First-principles data

Calculations on the reaction O-H* + HfCp(NMe2)3 → O-Hf(C5H5)(NMe2)2* + HNMe2 (HfCp(NMe2)3 = (cyclopentadienyl)tris(dimethylamido)hafnium) at a full inhibitor layer of 1-hexyne (bound by BuCCH + OH* → C6H9* + H2O; 5.0 per nm²), less one molecule per cell, on amorphous HfO2 with 6.7 OH per 100 Å² of surface (1.19 nm² cell, gas at 10 Pa) with transition-state theory on ωB97M-V//r²SCAN+rVV10 (remark: not checked against measurements; from a constrained structure, not a true saddle; one patch of a glass that a learned potential made; the final products' energy is unknown; with estimated vibrations) yield a log10 of the net rate per site in s⁻¹, ignoring competing reactions (150 °C) of -34.0, a log10 of the net rate per site in s⁻¹, ignoring competing reactions (250 °C) of -28.9 and a log10 of the net rate per site in s⁻¹, ignoring competing reactions (350 °C) of -25.4.